DFT results

formula, symmetry, system, experiment, theory, remark, result
Ga2Al2N3Sb, #6, "(001) biaxial strain, ε = -0.75%", -, LDA, -, mean density of states in a window of roughly ±0.2 eV centred on E_F 0.097 states/eV per atom; strain energy 1.308 meV/atom; direction-averaged in-plane stress σ_ip (positive for tension) -2.008 GPa
Ru3Pt, Imm2, +0.75% biaxial strain in the (001) plane, -, RPBE, -, mean density of states in a window of roughly ±0.2 eV centred on E_F 1.134 states/eV per atom; average electron speed at the Fermi level 3.767 10⁵ m/s
bismuth antimonide, #194, -, -, PBEsol, doubtful, mean density of states in a window of roughly ±0.2 eV centred on E_F 0.439 states/eV per atom
Hf2WMoN4, #12, -1.2% uniaxial deformation along [010], -, r²SCAN, -, "mean density of states in a window of roughly ±0.2 eV centred on E_F 0.232 states/eV per atom; strain energy 2.101 meV/atom; σ (uniaxial, tension positive) -4.892 GPa"
TiPt2NiSi4, Pm, -, -, PBEsol, -, mean density of states in a window of roughly ±0.2 eV centred on E_F 0.582 states/eV per atom
copper gallium oxide, #160, -, -, r²SCAN, -, mean density of states in a window of roughly ±0.2 eV centred on E_F 0.362 states/eV per atom; average electron speed at the Fermi level 1.739 10⁵ m/s
RuCoNiSi6, #107, at p = 3 GPa, -, PBEsol, -, mean density of states in a window of roughly ±0.2 eV centred on E_F 0.350 states/eV per atom
FeNi, #166, -, "Fe0.5Ni0.5 (alloy, Fm-3m): ordered moment 2.54 μB (single crystal, for Fe, 300 K, disordered, neutron scattering)", revTPSS, -, mean density of states in a window of roughly ±0.2 eV centred on E_F 0.844 states/eV per atom; average electron speed at the Fermi level 3.653 10⁵ m/s; spin polarization near E_F -61.22 %; highest spin moment of any atom 2.536 μB